Computed values

monoclinic Mg2GaAl3O8 (C2/m), ε_biax = -0.8% in the (100) plane | HSE06@PBE | computed band gap Eg: 5.61 eV
hexagonal LiBiO2 (P63/mmc) | r2SCAN meta-GGA | computed band gap Eg: 0.88 eV
orthorhombic Mg2Cd2S3Se (Cmmm), ε_biax = +1% in the (010) plane | HSE03 | computed band gap Eg: 0.74 eV
rhombohedral Cs2TlGaBr3F3 (R3m), cell parameters taken from Cs2TlGaCl3F3 | HSE06@PBE | computed band gap Eg: 1.58 eV
cubic Na2O (sodium oxide) (Fm-3m), +3% shear, axes [001] and [110] | GGA-PBEsol | computed band gap Eg: 1.92 eV
orthorhombic ordered Ge0.5Sn0.5O2 (Cmmm) | GW (G0W0 from PBE) | computed band gap Eg: 2.66 eV
Ge (germanium) | r2SCAN meta-GGA | computed band gap Eg: 0.35 eV
rhombohedral ordered Hf0.5Zr0.5O2 (R-3m) | GGA-PBEsol | computed band gap Eg: 3.49 eV
trigonal ordered Sn0.25Si0.75O2 (P3), pressurized to 1.5 GPa | HSE06@PBE | computed band gap Eg: 5.43 eV
orthorhombic RuAs (ruthenium arsenide) (Pnma), -2% axial strain in the [001] direction | GGA-PBEsol | computed band gap Eg: 0.00 eV
trigonal ordered AlSe0.5S0.5 (P3m1), ε_biax = +3% in the (0001) plane | HSE06@PBE | computed band gap Eg: 1.77 eV
ordered Sn0.5Ge0.5Se, nanosheet, uniaxial ε = +2% along the shortest lattice translation | r2SCAN meta-GGA (remark: doubtful: it relaxed to a cell whose proportions differ from the given one's by over 8%) | computed band gap Eg: 1.52 eV
trigonal ordered Ge0.4Si0.6C (P3m1), ε_biax = -3% in the (0001) plane | HSE06@PBE | computed band gap Eg: 2.45 eV
fluorite-type cobalt disilicide, ε_biax = -1.6% in the (110) plane | GGA-PBE | computed band gap Eg: 0.00 eV
orthorhombic LaScInN3 (Imm2), cell parameters taken from YScInN3 | GGA-PBE | computed band gap Eg: 0.71 eV
rhombohedral Zn2Ni3O5 (R-3m), ↑↓↑↓ spin stacking of (11-20) planes | GGA-PBEsol (remark: doubtful: the cell isn't fully relaxed) | computed band gap Eg: 0.00 eV